First-principles data

N12 predicts that Nb5In (P4/mmm) has a volume per atom of 18.2 Å³/atom. HSE06 predicts that Ba2TiOS3 (Immm) has a softest optical mode frequency at q = 0 (negative if unstable) of -462.3 cm⁻¹. PBEsol predicts that monoclinic Cd2CaCs2S4 (C2/m, monoclinic) (+2.4% uniaxial deformation along [100], cell otherwise fixed) has a strain energy per atom of 2.283 meV atom⁻¹ and a uniaxial stress (+ tensile, − compressive) of 1.053 GPa. PET-OMAD-S (machine-learned potential) gives tetragonal SnAl2ZnN4 (I-4, tetragonal) a formation enthalpy of -0.78 eV per atom. HSE06 gives monoclinic Cd6Te5Se (Cm, monoclinic) (+0.75% (010) biaxial strain) a softest optical mode frequency at q = 0 (negative if unstable) of 28.87 cm⁻¹. r²SCAN gives Nb4CN (I-4m2) a ρλ along the c-axis of 25.38 10⁻¹⁶ Ω m². r²SCAN predicts that Cd3Zn2SSe4 (R3m) has an effective mass of electrons of 0.11 m_e. PBEsol predicts that tetragonal Pt3Ti2Mg (P4/mmm, tetragonal) has a softest optical mode frequency at q = 0 (negative if unstable) of 65.63 cm⁻¹. PET-MAD-S 1.6 (machine-learned potential) gives tetragonal Ru3W (P4/mmm, tetragonal) a K0 of 269 GPa. PET-OMat-S (machine-learned potential) predicts that rhombohedral Ga2InS2 (R3m, rhombohedral) has a formation enthalpy of -0.34 eV per atom. PBEsol gives MgBeCd4Se2Te4 (C2) (+2% uniaxial strain along [010], other dimensions held) a calculated direct gap Eg,dir of 0.849 eV. PBEsol gives Sn2PbSSeTe (I4mm) a volume per atom of 27.8 Å³/atom. HSE06 gives monoclinic HgAg2SiSSe3 (Cm, monoclinic) a volume per atom of 25.1 Å³/atom. vdW-DF-C09 predicts that Cu2HgPbS4 (I-42m) has a volume per atom of 22.3 Å³/atom. HSE06 predicts that orthorhombic NiCoRuW (Pmmm, orthorhombic) (remark: doubtful; without LO-TO splitting) has a top zone-centre optical mode of 270 cm⁻¹. HSE06 predicts that AuAg2In (I4/mmm) has a K0 of 95 GPa.